DFT results

ErPS4 (space group I41/amd) by PBEsol+U → maximum local spin moment 2.949 Bohr magnetons
neptunyl difluoride (NpO$_2$F$_2$), atomically thin sheet, 2L, parallel orientation, O eclipsing O by r2SCAN+rVV10 → maximum local spin moment 1.107 Bohr magnetons, interlayer binding energy E$_b$ of the two sheets 0.057 J/m^2
Mo$_2$MnMgO$_8$ (space group P2, no. 3), 1/1 SL by LDA+U → maximum local spin moment 4.421 Bohr magnetons
TmCsO$_2$ (space group R-3m, no. 166) by LDA+U+SOC → maximum local spin moment 1.758 Bohr magnetons, largest single-atom μ$_{orb}$ (magnitude) 3.392 Bohr magnetons
chromium thiochloride (CrSCl), atomically thin sheet, 2L, parallel orientation, Cl eclipsing Cl by LAK → maximum local spin moment 3.092 Bohr magnetons
CdMnSe$_2$ (space group P-3m1, no. 164), 1/1 SL by LDA → maximum local spin moment 4.107 Bohr magnetons
europium hydride chloride (EuHCl) (space group P4/nmm, no. 129) by WC → maximum local spin moment 6.761 Bohr magnetons
Na2TiCrSe4 (space group P2/m) by HSE06 → maximum local spin moment 3.211 Bohr magnetons
CsMnBr3 (space group P63/mmc) by r2SCAN+rVV10 (remark: not the ground state) → maximum local spin moment 4.586 Bohr magnetons [lab value: ordered moment = 3.5 μB (CsNiCl3 type, for Mn, 4.5 K)]
LaCmCl$_6$ (space group P-6, no. 174) by PBEsol+SOC → maximum local spin moment 6.480 Bohr magnetons, largest single-atom μ$_{orb}$ (magnitude) 0.091 Bohr magnetons
GdVO4 (space group I41/amd) by HISS → maximum local spin moment 6.939 Bohr magnetons
SnVO$_4$ (space group P-42$_1$m, no. 113), 2/2 SL by LAK → maximum local spin moment 1.033 Bohr magnetons
FeAlAgCuS$_4$ (space group I-4, no. 82), 1/1 SL by N12-SX (remark: not the ground state) → maximum local spin moment 3.637 Bohr magnetons
CuFeSr$_2$O$_4$ (space group C2/m, no. 12), 2/2 SL by r2SCAN+rVV10 (remark: not the ground state) → maximum local spin moment 2.592 Bohr magnetons
PrLaS$_2$Cl$_2$ (space group P4mm, no. 99), 1/1 SL by LDA+U+SOC → maximum local spin moment 1.842 Bohr magnetons, largest single-atom μ$_{orb}$ (magnitude) 3.165 Bohr magnetons
NiCoFe$_2$ (space group Pmmm, no. 47) by PBEsol → maximum local spin moment 2.581 Bohr magnetons
RuK$_2$I$_6$ (space group Fm-3m, no. 225) by r²SCAN → maximum local spin moment 1.357 Bohr magnetons
Cu$_3$Cr (space group Pm-3m, no. 221) by PBEsol (remark: not the ground state) → maximum local spin moment 0.000 Bohr magnetons
NdYGa4Sb2 (space group P4/mmm), 2 + 2 superlattice by PBEsol → maximum local spin moment 3.033 Bohr magnetons
AmLaI$_6$ (space group P-6, no. 174), 1/1 SL by HISS → maximum local spin moment 5.965 Bohr magnetons
Li$_2$Eu$_2$Te$_2$HF (space group P-4m2, no. 115), 1/1 SL by mBEEF → maximum local spin moment 6.753 Bohr magnetons
CaMnO2 (space group Pmmm), 3 + 3 superlattice by HSE06 → maximum local spin moment 4.584 Bohr magnetons
TiPrGe (space group P4/nmm, no. 129) by PBEsol → maximum local spin moment 2.018 Bohr magnetons
Al$_2$CoIr$_2$FeMn$_2$ (space group P-4m2, no. 115) by HISS → maximum local spin moment 4.126 Bohr magnetons